First-principles data

We ran vdW-DF3-opt2 on a neutral Va_Pt center (site 1 of 5) in Pt₅Ni₃Si₈ in Pm, monoclinic (supercell size: 32 atoms, reference: pure elements) (remark: doubtful: it includes the strain energy of another functional's geometry) and found that its defect formation energy is 1.78 eV.

When a Zr_La center in LaYSbBi in R3m, rhombohedral (dopant: Zr, 14.3%) is calculated with r2SCAN meta-GGA, the density of states within about 0.4 eV of the Fermi level is 0.170 states/eV per atom.

We ran OFR2 on Sc₆Ru₆ZnGa₁₇ in Fm3̄m, cubic and found that its density of states within about 0.4 eV of the Fermi level is 0.371 states/eV per atom.

We ran LAK on the (001) surface of InAlSe2 in C2/c (22.1 Å film) (remark: doubtful: it includes the strain energy of another functional's geometry) and found that its surface energy is 0.43 J/m².

We ran optB88-vdW on Ba₄SrMg₃Si₄ in Pm, monoclinic (remark: doubtful: it includes the strain energy of another functional's geometry) and found that its energy of mixing from BaSrSi and BaMgSi in the Pnma structure is 16.08 meV/atom.

When the (100) surface plane of Ag₃Cu in P4/nmm, tetragonal (thickness t = 7.1 Å) is calculated with r²SCAN+SOC, the work function is 4.13 eV.

We ran PET-MAD-S 1.6 (machine-learned potential) on a neutral Ga-on-In antisite (site 1 of 3) in In3Ga2P4Sb in P1 (40-atom cell, from the pure elements) and found that its defect formation energy is -0.13 eV.

We ran r2SCAN meta-GGA on a neutral Va_V center (4-fold site) in V₄C₃ in Cmmm, orthorhombic (28-atom host supercell, C-rich regime) and found that its defect formation energy is 2.70 eV.